cubic RuGe (space group #216); DFT (PBE); relative total energy (P213 phase taken as zero) 795.6 meV/atom
cubic FeSi (space group #216); r2SCAN meta-GGA (remark: doubtful: it includes the strain energy of another functional's geometry); relative total energy (P213 phase taken as zero) 1018 meV/atom
orthorhombic CoSi (space group #59); SevenNet-0 (machine-learned potential); relative total energy (P213 phase taken as zero) 119.3 meV/atom
B2 NiSi; MACE-MPA-0 (machine-learned potential); relative total energy (P213 phase taken as zero) 175.4 meV/atom
low cristobalite (SiO2); BKS (force field); relative total energy (P213 phase taken as zero) -8.22 meV/atom
RuSi (space group F-43m); DFT (PBE); relative total energy (P213 phase taken as zero) 921.4 meV/atom